Computed values

r2SCAN+rVV10 run on a 2-atom Ti cluster on TiN(111), with a full layer of O in the places of the next N, lowest form found, unreacted with the surface (remark: this method missed its lab check; an idealized termination) finished: average adatom–adatom binding energy per atom of the cluster, isolated-adatom reference (positive = attractive) = -0.48 eV, single-atom removal energy, referenced to an isolated adatom on the surface = -0.96 eV, per-atom energy with the bulk metal as zero = 0.10 eV, Eb = (E_slab + n E_atom − E_cluster/slab)/n = 4.77 eV
GGA-PBEsol run on Ag_3 on Si(111):CH₃, one CH₃ per outermost Si atom, most stable cluster geometry obtained, surface reaction not included (remark: the same calculation in r2SCAN+rVV10 missed its lab check) finished: average adatom–adatom binding energy per atom of the cluster, isolated-adatom reference (positive = attractive) = 1.03 eV, per-atom energy with the bulk metal as zero = 1.92 eV, Eb = (E_slab + n E_atom − E_cluster/slab)/n = 1.17 eV
rev-vdW-DF2 run on supported Ir6 cluster on CH₃-modified SiO₂(101) (α-cristobalite phase, Si-CH₃ density 4.9 nm⁻²), most stable cluster geometry obtained, surface reaction not included (remark: the same calculation in r2SCAN+rVV10 missed its lab check; rests on an intact structure that is metastable against reacting with the surface) finished: average adatom–adatom binding energy per atom of the cluster, isolated-adatom reference (positive = attractive) = 3.99 eV, single-atom removal energy, referenced to an isolated adatom on the surface = 5.30 eV, per-atom energy with the bulk metal as zero = 3.26 eV, Eb = (E_slab + n E_atom − E_cluster/slab)/n = 4.45 eV, splitting energy into 4-atom + 2-atom adsorbed clusters = 4.53 eV, splitting energy into 3-atom + 3-atom adsorbed clusters = 5.20 eV
r2SCAN+rVV10 run on Ni_4 cluster on the clean MgO(100) surface, most stable cluster geometry obtained, surface reaction not included (remark: this method missed its lab check) finished: average adatom–adatom binding energy per atom of the cluster, isolated-adatom reference (positive = attractive) = 1.23 eV, single-atom removal energy, referenced to an isolated adatom on the surface = 1.77 eV, per-atom energy with the bulk metal as zero = 2.08 eV, Eb = (E_slab + n E_atom − E_cluster/slab)/n = 2.76 eV, splitting energy into 2-atom + 2-atom adsorbed clusters = 1.69 eV
RPBE run on Pd_5 cluster adsorbed on bare tetragonal W₂N(001) adopting the β-Mo₂N structure, most stable cluster geometry obtained, surface reaction not included (remark: the same calculation in r2SCAN+rVV10 missed its lab check; the surface is metastable, as it has a lower form) finished: average adatom–adatom binding energy per atom of the cluster, isolated-adatom reference (positive = attractive) = -0.09 eV, Eb = (E_slab + n E_atom − E_cluster/slab)/n = 3.61 eV
rev-vdW-DF2 run on Au_4 on single-layer WS₂, most stable cluster geometry obtained, surface reaction not included (remark: the same calculation in r2SCAN+rVV10 missed its lab check) finished: average adatom–adatom binding energy per atom of the cluster, isolated-adatom reference (positive = attractive) = 1.26 eV, single-atom removal energy, referenced to an isolated adatom on the surface = 2.03 eV, per-atom energy with the bulk metal as zero = 1.29 eV, Eb = (E_slab + n E_atom − E_cluster/slab)/n = 2.08 eV, splitting energy into 2-atom + 2-atom adsorbed clusters = 1.02 eV
GGA-PBEsol run on Nb_6 cluster on an h-BN monolayer, most stable cluster geometry obtained, surface reaction not included (remark: the same calculation in r2SCAN+rVV10 missed its lab check) finished: average adatom–adatom binding energy per atom of the cluster, isolated-adatom reference (positive = attractive) = 3.89 eV, single-atom removal energy, referenced to an isolated adatom on the surface = 4.73 eV, per-atom energy with the bulk metal as zero = 2.69 eV, splitting energy into 4-atom + 2-atom adsorbed clusters = 4.94 eV, splitting energy into 3-atom + 3-atom adsorbed clusters = 3.06 eV
r2SCAN+rVV10 run on Al_2 cluster on the clean InP(110) surface, most stable cluster geometry obtained, surface reaction not included (remark: this method missed its lab check; may include a change of the surface itself; the flat form isn't level) finished: average adatom–adatom binding energy per atom of the cluster, isolated-adatom reference (positive = attractive) = 0.12 eV, single-atom removal energy, referenced to an isolated adatom on the surface = 0.24 eV
GGA-PBEsol run on 5-atom Mo nanocluster on Ru(0001) with O occupying 25% of the hcp hollows in a (2×2) superstructure, most stable cluster geometry obtained, surface reaction not included (remark: the same calculation in r2SCAN+rVV10 missed its lab check; a larger cell may hold a lower, longer shape; rests on an intact structure that is metastable against reacting with the surface) finished: average adatom–adatom binding energy per atom of the cluster, isolated-adatom reference (positive = attractive) = 0.89 eV, single-atom removal energy, referenced to an isolated adatom on the surface = 1.28 eV, per-atom energy with the bulk metal as zero = 1.45 eV, Eb = (E_slab + n E_atom − E_cluster/slab)/n = 5.67 eV, splitting energy into 3-atom + 2-atom adsorbed clusters = 1.29 eV
RPBE run on Pt6 cluster adsorbed on the bare (100) surface of distorted cubic TaN, most stable cluster geometry obtained, surface reaction not included (remark: the same calculation in r2SCAN+rVV10 missed its lab check; a soft, vacancy-free slab, unlike the real crystal) finished: average adatom–adatom binding energy per atom of the cluster, isolated-adatom reference (positive = attractive) = 0.65 eV, single-atom removal energy, referenced to an isolated adatom on the surface = 1.36 eV, per-atom energy with the bulk metal as zero = -0.03 eV, Eb = (E_slab + n E_atom − E_cluster/slab)/n = 4.86 eV, splitting energy into 3-atom + 3-atom adsorbed clusters = 1.59 eV
GGA-PBEsol run on Ru_6 on single-layer WSe₂, most stable cluster geometry obtained, surface reaction not included (remark: the same calculation in r2SCAN+rVV10 missed its lab check; its magnetic state differs between methods) finished: average adatom–adatom binding energy per atom of the cluster, isolated-adatom reference (positive = attractive) = 1.74 eV, single-atom removal energy, referenced to an isolated adatom on the surface = 2.44 eV, per-atom energy with the bulk metal as zero = 2.95 eV, Eb = (E_slab + n E_atom − E_cluster/slab)/n = 4.82 eV, splitting energy into 3-atom + 3-atom adsorbed clusters = 4.37 eV